Computed values

crystal	symmetry	theory	bulk modulus [GPa]	lab value
Ru4GaAl4Ge	Pmma	r2SCAN	196	-
Sm5Pt2Pb	I4/mcm	r2SCAN	62	-
Au7SnRuSb7F48	P1	r2SCAN+rVV10	29	-
M'-type LuTaO4	-	r2SCAN	134	-
Hf5TiC6	P-3m1	r2SCAN	246	-
Pt6CuGa	Fm-3m	r2SCAN	242	-
BaNiO2	Cmcm	r2SCAN+U+rVV10	90	-
HgAl2Se2	P-6m2	r2SCAN+rVV10	26	-
TaIrSi	F-43m	r2SCAN	229	-
LiTi2B6	C2/m	PBEsol	200	-
alpha-quartz SiO2	P3221	PBEsol	32	bulk modulus 37.8 GPa (α-quartz, 298 K, adiabatic, constant electric field)
Pd7PtIn2Al2	Pm	r2SCAN+rVV10	169	-
AlRhO3	R3c	r2SCAN	247	-
CsPt2Ge2	Fmmm	r2SCAN	36	-
ferroelastic K1.5Na0.5SeO4	-	r2SCAN	34	-
LiZn2BO4	I-42m	r2SCAN	152	-
Ca3CdSe4	I4/mmm	r2SCAN+rVV10	57	-
V6TcRh	I4/mmm	r2SCAN	233	-
Tl2Ir2O7	Imma	r2SCAN	164	-
Sc4InGa	P-6m2	r2SCAN	74	-
ScGaS3	Pnma	r2SCAN	37	-
Sc2Ni2In	Cmmm	r2SCAN	99	-
half-Heusler HfCoAs	-	r2SCAN	171	-
RhIr3Ge4	Pm	r2SCAN	179	-
La3Sb2Se3	I4/mmm	r2SCAN	59	-
Ag2Hg4Ni3F30	P-3	r2SCAN+rVV10	38	-
Sr3As2O6	R-3	r2SCAN	76	-
CdAl2SnN4	Pc	r2SCAN+rVV10	174	-
AuGaO2	P6_3/mmc	r2SCAN	179	-
LiCaAs	P6_3/mmc	r2SCAN+rVV10	49	-
AlTi3O8	P-1	r2SCAN+U	178	-
KHfZr2O2N2	R3m	r2SCAN	160	-